Crystal, Space group, Case, Method, Result
cubic ReO3, -, "substitutional P on the O site, 1 in 24", AM05, density of states N(E) averaged over approximately EF ± 0.4 eV 0.282 states/eV per atom
NiAl3, Pnma, "Ag substituting for Ni, 1 in 8", HISS, density of states N(E) averaged over approximately EF ± 0.4 eV 0.214 states/eV per atom
IrV7, I4/mmm, "substitutional Mn on the vanadium site (site 2 of 3), 1 in 28", HSE06, density of states N(E) averaged over approximately EF ± 0.4 eV 0.675 states/eV per atom
IrSr3O6, C2/m, -, LDA, density of states N(E) averaged over approximately EF ± 0.4 eV 0.541 states/eV per atom; spin polarization near EF 7.66 %; largest atomic spin magnetic moment 0.910 μB
Mg5Ni, P-62m, -, LDA, density of states N(E) averaged over approximately EF ± 0.4 eV 0.432 states/eV per atom
IrTi4Zr, C2/m, -, HSE06, density of states N(E) averaged over approximately EF ± 0.4 eV 0.614 states/eV per atom
AlPd6Mn, P4/mmm, -, BEEF-vdW, density of states N(E) averaged over approximately EF ± 0.4 eV 0.793 states/eV per atom; spin polarization near EF 1.62 %; largest atomic spin magnetic moment 3.896 μB
Al8CoTi3, P2/m, "neutral Al vacancy (site 3 of 5), 24-atom cell", r2SCAN+rVV10, density of states N(E) averaged over approximately EF ± 0.4 eV 0.530 states/eV per atom